Calculated properties

Q: What does HSE give for tetragonal LaTi$_2$Ge$_4$ (space group I4/mmm)?
A: The calculated band gap E$_g$ is 0.00 eV.

Task: estimate the r²SCAN result for monoclinic Ag$_2$Al$_2$STe$_3$ (space group C2).
Answer: atomic volume 28.1 Å³ per atom

Q: What does HSE give for tetragonal Hf$_2$TiTaN (space group P4/mmm)?
A: The calculated band gap E$_g$ is 0.00 eV.

Q: What does DD-RSH-CAM give for tetragonal Zr$_2$Rh$_2$AsP (space group P-4m2)?
A: The calculated lowest direct bandgap is 1.714 eV.

Task: estimate the GGA-PBEsol result for hexagonal Co$_5$PtCu$_6$ (space group P-62m).
Answer: E$_{form}$ 0.11 eV atom⁻¹

Task: estimate the r²SCAN+SOC result for tetragonal Mg$_4$LaGa$_3$ (space group P4/mmm).
Answer: atomic volume 22.5 Å³ per atom

Q: What does HSE give for tetragonal YInOSe$_2$ (space group P4/nmm)?
A: The calculated lowest direct bandgap is 1.659 eV.

Task: estimate the DFT-LDA result for AgBi3S6 (space group P-1) (remark: without LO-TO splitting).
Answer: highest optical phonon frequency at Γ 349 1/cm